Computed values

Compound; Space group; Theory; Bulk modulus [GPa]
Al9 Cu2 Sr1; P6/mmm; PET-OMat-S (machine-learned potential); 67